Calculated properties

[r2SCAN with HSE06 band edges] SrSc2S4 in Pnma, Sc_i, at the chemical potential limit most favorable to the defect (remark: further charges may be stable): midgap formation energy = 1.47 eV
[r2SCAN with HSE06 band edges] HgBeS2 in I-42d, Be vacancy, in the growth that favours it most (remark: further charges may be stable): midgap formation energy = 1.21 eV
[r2SCAN with HSE06 band edges] ZnZrNb2O8 in P2, Zr_Zn, at the chemical potential limit most favorable to the defect (remark: further charges may be stable): midgap formation energy = -2.66 eV
[r2SCAN+rVV10 with HSE06 band edges] Zr(HPO4)2·H2O in P21/c, v_O, crystallographic site 4e at (0.26, 0.73, 0.77), synthesis conditions most favoring the defect (remark: further charges may be stable; The perfect crystal gains by a distortion that a defect or a carrier set off in another calculation, so it is probably unstable at 0 K, and these numbers are for the undistorted form): midgap formation energy = 1.67 eV
[r2SCAN with HSE06 band edges] Tm3B5O12 in Pmna, Si_B, Wyckoff position 4h (0, 0.46, 0.85), at the chemical potential limit most favourable to the defect: midgap formation energy = 0.13 eV
[r2SCAN with HSE06 band edges] 4H-SiC, Si_C, Wyckoff site 2a, (x, y, z) = (0, 0, 0.19), atomic chemical potentials minimizing the defect formation energy: midgap formation energy = 3.72 eV
[r2SCAN+rVV10 with HSE06 band edges] Sc3In3ZrSe8 in R-3m, F_Se, growth environment most conducive to this defect, lattice site 6c (0, 0, 0.23): midgap formation energy = 1.23 eV
[r2SCAN with HSE06 band edges] ScWN3 in P21/m, Zr_Sc, reservoirs: phases into which the host would decompose (remark: further charges may be stable): midgap formation energy = -0.59 eV